| compound | symmetry | case | theory | remark | result |
|---|---|---|---|---|---|
| non-crystalline Al2O3 with 7.2 surface OH groups per square nanometer | - | reaction O-H* + AlMe3 → O-AlMe2* + CH4 (AlMe3 = trimethylaluminium) at a full inhibitor layer of acetic acid (bound by AcOH + OH* → C2H3O2* + H2O; 5.4 per nm²), less one molecule per cell,, 1.11 nm² surface unit cell, gas-phase pressure of 10 Pa | transition-state theory on ωB97M-V//r2SCAN+rVV10 | not checked against measurements; one patch of a glass that a learned potential made; the reference layer relaxed to a lower form; the slab has a lower form; with estimated vibrations | E_A (Arrhenius) for volatile product desorption at 250 °C 0.03 eV; log10(k_des/s⁻¹) of the gaseous product at 250 °C 12.8 |
| the reaction Hf(NH2)Cl* → Hf(NH)Cl* + H* on Hf/N-terminated HfN(100) | - | - | optB88-vdW//rev-vdW-DF2 | this method puts whole depositions too far uphill; the program warned about an electronic state | ΔE_rxn (species adsorbed separately) -0.44 eV |
| Ga DB backed by three As atoms near the In0.5Ga0.5As(110)/Al2O3 interface | - | 0.8 Å into the In0.5Ga0.5As from interface 2, lower (110) face of In0.5Ga0.5As against Al2O3 | HSE06 hybrid DFT | one site in one model; this method failed its lab check on Si and SiC | effective electron correlation energy, U_eff, of the defect in charge state 0 0.01 eV |
| isolated Pt adatom on a monolayer of Ag grown pseudomorphically on Pt(111) | - | - | RPBE | not checked against measurements; the added element's arrangement is assumed | surface migration energy by the hopping mechanism, easiest direction 0.060 eV |
| surface reaction Si2H6(ads) → 2 SiH3(ads) on the Si-terminated (210) face of TiSi (lattice parameters b < c < a) | - | - | optB88-vdW//rev-vdW-DF2 | the same calculation in rev-vdW-DF2 missed its lab check; an adsorbate has partly split | energy barrier for the surface reaction from the adsorbed initial state 0.51 eV |
| Ge (Fd-3m) with Si on 3.12% of the Ge sites (1.4×10²¹ cm⁻³) | - | periodic array of neutral dopants, at the undoped r2SCAN lattice, no spin-orbit coupling, conduction band edge taken at L | r2SCAN meta-GGA | not checked against measurements | Γ-valley energy relative to the conduction band minimum in the undoped host -0.062 eV; doping shift ΔE_Γ − ΔE_c of the CB valley at Γ relative to the band edge 0.037 eV; CBM-referenced energy of the pristine host's conduction valley at 0.81 of the Γ→X path 0.346 eV; shift in CB valley position relative to E_C after doping, at 0.81 of the distance from the zone center to X -0.026 eV |
| Si dopant on the Al sublattice at the (21-30)-plane 180° domain wall in wurtzite AlN | - | stepped IDB* (a kink each 2½ cells), propagating through movement of those kinks, net defect charge +1, one defect in each 82 Å² of wall | r2SCAN on r2SCAN+rVV10 geometries | not checked against measurements; uncorrected for its images' field, which can attract the wall | trapping energy of the defect at the domain wall, positive if attractive 0.093 eV; magnitude of ΔE between the domains on either side of the wall 0.000 eV |
| Al2O3 on Si(001) | - | Al atom (bonded to 4 O at 1.71 to 1.93 Å; 2.0 Å into the amorphous Al2O3 from the interface) in a stack | HSE06 hybrid DFT | one small model of the interface | Al IAO charge (ground state) 1.32 e |
| zinc blende SiC | - | Cd dopant on a C site | r2SCAN with HSE06 band edges | a lower state may be missing; an unsure finite-size correction | no-phonon line energy for hole trapping by the defect in charge state +2 1.15 eV; lattice relaxation energy for hole capture by the +2 charge state 0.21 eV; mean phonon energy ħω for hole capture at q = +2 69 meV; classical barrier height E_b for nonradiative h⁺ capture at q = +2 1.03 eV; FWHM at 300 K of the luminescence from hole capture by a centre of charge +2 0.31 eV |
| alpha-As2Se3 | - | Ru at an interstitial site, each chemical potential set to the energy per atom of the pure element | HSE06 hybrid DFT | a lower state may be missing; a hybrid suits this metal reservoir poorly; not checked against measurements | formation energy (E_F = E_g/2) 0.77 eV; most stable charge state with the Fermi level at midgap 1 e; charge-state +2 formation energy (E_F at the VB maximum) -1.21 eV; charge-state +1 formation energy (E_F at the VB maximum) -0.26 eV; charge-state 0 formation energy (E_F at the VB maximum) 0.80 eV; charge-state -2 formation energy (E_F at the VB maximum) 3.66 eV |
| MoCl* dissociation to Mo* and Cl* on the Si-terminated Mo3Si(110) surface | - | - | harmonic transition-state theory on rev-vdW-DF2 | this method missed its lab check on barriers | log10 of the forward rate constant in s⁻¹ at 200 °C 1.8; log10 of the forward rate constant in s⁻¹ at 300 °C 3.6; log10 of the forward rate constant in s⁻¹ at 400 °C 4.9; common logarithm of the rate constant of the back reaction in s⁻¹ per site, at 300 °C and unit coverages 12.0 |
| reduced-density amorphous InGaZnO4 (ρ = 5.24 g cm⁻³) | - | O atom (neighbours Zn at 1.91 Å (which has 4 O), In at 2.06 Å (5 O), In at 2.10 Å (5 O); 2.82 Å from the defect) at interstitial H (charge -1; as H on metal; nearest metals Zn at 1.6 Å, In at 2.0 Å, Ga at 2.9 Å, Ga at 3.1 Å and In at 3.3 Å) | HSE06 ΔSCF on r2SCAN geometries | not checked against measurements; a learned potential made the glass; usually not the lowest form at this charge; without the cell's charged background, about 0.2 eV higher per unit of positive charge | O 1s core-level binding energy shift relative to the O average in the defect-free film -1.52 eV |
| a-WO3 surface (4.1 OH nm⁻²) representing the native oxide of tungsten | - | reaction O-[C3H9Si]* + MoO2Cl2 → O-MoOCl2(O[C3H9Si])* at a full inhibitor layer of (dimethylamino)trimethylsilane (bound by SiMe3(NMe2) + H* → SiC3H9* + C2H7N; 2.7 per nm²), less one molecule per cell,, 1.46 nm² surface unit cell, gas-phase pressure of 10 Pa | transition-state theory on optB88-vdW//r2SCAN+rVV10 | not checked against measurements; one patch of a glass that a learned potential made; with estimated vibrations | base-10 logarithm of the unimolecular rate constant from the adsorbed state in s⁻¹ at 400 °C 0.5 |
| O3≡Si• dangling bond near the SiO2/Si0.75Ge0.25(001) interface, with the Si0.75Ge0.25 pseudomorphically strained to Si | - | 3.6 Å into the amorphous SiO2 from interface 2, total charge 0, reaction: Si-H + H2O → Si-OH + H2 | r2SCAN + harmonic transition-state theory | one path at one site in one model; the products have a lower arrangement; only H's modes are counted; no tunnelling; not checked against measurements | ratio of reverse rate constants for H and D, k_r(H)/k_r(D), at 125 °C 1.7; ratio of reverse rate constants for H and D, k_r(H)/k_r(D), at 400 °C 1.8 |
| cubic Ge | Fd-3m | Au in an interstitial site at the coherent twin boundary with (111) twin plane, defect charge of +1 | r2SCAN (VASP) | - | QTAIM charge of Au at the energetically most favorable site in the fault -0.4 e; distance from Au to its nearest Ge neighbour at the most energetically favourable site in the fault 2.533 Å; Bader charge on Au in the bulk-like region far from the fault -0.4 e; minimum Au–Ge distance far from the fault plane 2.547 Å |
| post-reactive complex for InCl3 + BH3 → InHCl2 + BH2Cl (ligand exchange, gas phase) | - | spin singlet | ωB97X-D3(BJ) | - | B-Cl bond distance (bond that forms during the reaction) 1.96 Å; B–Cl Mayer BO (bond made in the reaction) 0.79 |
| gas-phase reaction RuCp(dmpd) + H2 → Ru(dmpd)H + CpH | - | dmpd: 2,4-dimethylpentadienyl | PBE0-D3(BJ) | not checked against measurements | reaction enthalpy at 298 K 286.2 kJ/mol; ΔrS(298 K, 1 bar) 71 J/(mol K) |
| SnO2 (P42/mnm) with Sb on 2.08% of the Sn sites (5.7×10²⁰ cm⁻³) | - | periodic array of neutral dopants, at the undoped r2SCAN lattice, no spin-orbit coupling | TASK on r2SCAN geometries | the same calculation in HSE06 missed its lab check | Burstein–Moss shift of the undoped host at the same electron concentration in the rigid-band approximation 0.956 eV; electron optical mass (pristine host, rigid-band model, same carrier concentration) 0.358 m_0; unscreened plasma frequency ħω_p (rigid-band model of the undoped host, same electron density) 1.49 eV |
| amorphous GaZnO_x (Ga/Zn = 1/5) | - | Zn atom (neighbours O at 1.96, 1.97, 1.98 and 2.05 Å; H at 1.84 Å; nearest metal Zn at 2.89 Å; 1.84 Å from the defect) at interstitial H (charge 0; as H on metal; nearest metals Zn at 1.8 Å, Zn at 1.8 Å, Zn at 2.7 Å, Zn at 2.9 Å and Zn at 2.9 Å) | LAK on r2SCAN geometries | a learned potential made the glass; the isotropic part lacks core polarization; this form is never the stable one in HSE06 | zinc-67 isotropic hyperfine constant -41.7 MHz; principal ⁶⁷Zn hyperfine coupling constant of smallest magnitude -25.4 MHz; principal ⁶⁷Zn HFCC (middle in magnitude) -48.8 MHz; ⁶⁷Zn hyperfine coupling A_zz (largest-magnitude principal value) -50.9 MHz |
| gaseous HfCpBr3⁺ | - | doublet, cation of: tribromo(cyclopentadienyl)hafnium | ωB97X-D3(BJ) | - | minimum Br atomic spin population (Hirshfeld) 0.02; highest Hirshfeld atomic spin density on any Br atom 0.23 |
| interstitial O near the interface of HfO2/SiO2 on Si(110) | - | 0.7 Å into the amorphous SiO2 from interface 3, the second interface of SiO2 with HfO2, bonded to 1 Hf + 1 O at charge 0, bonded to 3 Hf at charge -2 | r2SCAN meta-GGA | one site in one model; one charge is only metastable; a lower state of another sort isn't counted; the same calculation in HSE06 missed its lab check | (0/-1) charge transition level above the Si VBM -1.58 eV |
| clean (110) facet of Mo | - | bis(diethylamino)silane adsorbed on a full inhibitor layer of butanethiol (bound by BuSH → C4H9S* + ½ H2; 5.9 per nm²), less one molecule per cell,, surface cell area 1.54 nm² | rev-vdW-DF2//r2SCAN+rVV10 | not checked against measurements | molecular ΔE_ads (negative for binding) -0.50 eV |
| In2S3/In2S3 bilayer with α-In2Se3-type layers, octahedral sides outward and stacking sequence AcBbA BcCaB | - | stacking listed bottom to top, anions in uppercase | DFT-LDA | not checked against measurements; a layer's own planes slip at some shifts, so it may keep its form only by symmetry | E_VBM − E_vac (top side) -7.161 eV; conduction band minimum relative to the top vacuum level -6.245 eV |
| polar orthorhombic Hf0.5Zr0.5O2 (space group Pca2₁) | - | -3% biaxially strained (001) film, disorder represented by a single Hf16Zr16O64 SQS, concerted polarization flip via Pbcm as the oxygens pass between cations from one side of their plane to the other | DFT (PBEsol) | not checked against measurements | polarization switching barrier 110.4 meV per formula unit; ½ΔP on switching, c-axis component 65.1 μC cm⁻² |
| NH* + O* → OH* + N* on the mixed nickel–silicon-terminated (111) surface of NiSi | - | - | harmonic transition-state theory on RPBE//rev-vdW-DF2 | a much lower path may exist | log10(k_f/s⁻¹) at 200 °C, per site at unit coverages 1.8; log10(k_f/s⁻¹) at 300 °C, per site at unit coverages 3.8; log10(k_f/s⁻¹) at 400 °C, per site at unit coverages 5.2; common logarithm of the rate constant of the back reaction in s⁻¹ per site, at 300 °C and unit coverages 7.5 |
| amorphous Ta2O5 with 4.7 OH per nm² | - | reaction C4H9S* → C4H8 + S* + H* at a full inhibitor layer of butanethiol (bound by BuSH + OH* → C4H9S* + H2O; 3.1 per nm²), 1.27 nm² cell | transition-state theory on optB88-vdW//r2SCAN+rVV10 | r2SCAN+rVV10 missed its lab check on layers' densities and losses; one patch of a glass that a learned potential made; the slab has a lower form | Arrhenius E_a of the forward reaction at 250 °C 1.70 eV; decadic logarithm of the rate constant for the forward step in s⁻¹ at 250 °C -3.2; log10(k_rev/s⁻¹) at 250 °C 8.3; E_A (Arrhenius) for volatile product desorption at 250 °C 0.54 eV; log10(k_des/s⁻¹) of the gaseous product at 250 °C 11.1 |
| elementary step MoO2(NH)Cl* + H* → MoO2(NH)* + HCl* on β-Mo2N(001) with mixed Mo/N termination | - | - | RPBE//rev-vdW-DF2 | this method puts whole depositions too far uphill; the program warned about an electronic state | ΔE_rxn (species adsorbed separately) 1.88 eV |
| baddeleyite-type HfO2 | - | In hopping between interstitial positions, path: the lowest for long-range travel within one plane, charge +1 | HSE06 hybrid DFT | a rival form or path lies close; not checked against measurements | migration volume (positive if pressure raises the barrier) 5.9 Å3; dE_m/dε for in-plane biaxial strain, (001) plane (ε > 0 in tension) -132 meV/%; slope of the hopping barrier versus tensile strain for uniaxial loading along [100] -62 meV/% |
| freestanding (111)-oriented monoclinic ZrO2 (P21/c) thin film with a thickness of 5 cation layers | - | 2 N substituted for 3 O, 1× per 49 Å² surface cell on each side | r2SCAN+rVV10 | not checked against measurements | mean cation–N bond length for 4-coordinate N at the surface 2.12 Å; average Bader charge of surface N_4c -1.67 e; mean cation–O bond length for 2-coordinate O at the surface 2.04 Å; average Bader charge of surface O_2c -1.32 e; mean cation–O bond length for 3-coordinate O at the surface 2.18 Å; average Bader charge of surface O_3c -1.34 e |
| cubic Al | Fm-3m | complex of substitutional Si_Al with off-centre F_Al, 108-site supercell, pair separation 4.11 Å, lattice-site separation 2.82 Å, no common host neighbors, F coordinated by 3 Al | PBEsol on rescaled r2SCAN geometries | the same calculation in r2SCAN missed its lab check on indium's pairs in Cu and Ag; takes r2SCAN's k-mesh correction, which is too large for this functional; may include binding to the vacancy beside F | binding energy (positive for attraction) 0.045 eV |
| otherwise H-covered Si(001)-2×1 | - | band of the antisymmetric deformation of SiH3 bonded to Ge (4 modes per cell) at the reacting site after the step Si2H6(g) → SiH3* + SiH3* (at neighbouring atoms of two dimers in one row (bare Ge and bare Ge)), 2.4 nm² cell | rev-vdW-DF2 | not checked against measurements; the product may have lower forms | IR intensity per cell from the dynamic dipole normal to the surface 7.4 km/mol |
| gaseous SeCl4 | - | name: selenium tetrachloride | ωB97M-V//ωB97X-D3(BJ) | - | adiabatic electron affinity 3.61 eV |